Computed values

Calculations on tetragonal In5CoY (P4/mmm, #123) (+2.4% [001] uniaxial strain, lateral dimensions fixed) with r2SCAN meta-GGA yield an optical reflectivity at a wavelength of 589 nm of 65.83 %, an optical constant n at 589 nm of 3.804, an Im(ñ) at 589 nm of 4.631, an optical constant n at 193 nm of 0.790 and an Im(ñ) at 193 nm of 2.252.
With HSE06+D3(BJ), we obtain for monoclinic C4H16Cl4FeN2 (P21/c, #14) (at 1.5 gigapascals) a total magnetic moment per atom of 0.15 μB per atom.
With TPSS, we obtain for hexagonal Pd2Si (P63/mmc, #194) (at 15 gigapascals) an average DOS within approximately ±0.2 eV of the Fermi level of 0.408 states/eV per atom.
Calculations on CuTa2O6 (Cmmm) with WC yield a total magnetic moment per atom of 0.00 μB per atom.
With DFT (PBEsol), we obtain for trigonal Al2YInN4 (P3m1, #156) ((0001)-plane biaxial strain: -1.5%) (remark: doubtful) a mean clamped-ion dielectric constant of 6.378 and a directionally averaged long-wavelength refractive index of 2.526.
With revTPSS, we obtain for orthorhombic AlGa2BiN4 (Aem2, #39) (remark: doubtful: it includes the strain energy of another functional's geometry) an energy relative to the ordered I-4 structure of 2.262 meV atom⁻¹.
Calculations on orthorhombic CuAgNiCo (Pmm2, #25) with DFT-LDA yield an average DOS within approximately ±0.2 eV of the Fermi level of 1.146 states/eV per atom, a ⟨vF⟩ of 2.377 10⁵ m/s, a DOS spin polarization near EF of -64.41 %, a VRH shear modulus G of 62.51 GPa, a modulus of elasticity (Hill average) of 169.5 GPa and a maximum site-projected spin moment of 1.548 μ_B.
Calculations on tetragonal HfCs2Br5I (I4mm, #107) ((110) biaxial strain, ε∥ = +2%, ε⊥ = 0) with HLE17 (remark: doubtful) yield a conduction-band effective mass of 2.89 mₑ.
With HSE06 hybrid DFT, we obtain for orthorhombic TaLa3S7 (Cmcm, #63) ((001)-plane biaxial strain: +1%) a calculated lowest direct band-gap energy E_dir of 2.000 eV, a strain energy per atom of 1.869 meV atom⁻¹ and an average in-plane stress (tensile positive) of 1.312 GPa.
Calculations on tetragonal PtFeCaSi2 (I-4m2, #119) with r2SCAN meta-GGA yield a ΔEf of -0.68 eV/atom.
With r2SCAN meta-GGA, we obtain for ZrPo (P63/mmc) a minimum optical phonon frequency ω_min at the Γ point (imaginary modes negative) of 75.89 1/cm.
Calculations on orthorhombic Ga2IrBa (Cmmm, #65) with SevenNet-0 (machine-learned potential) yield an incompressibility of 56 GPa.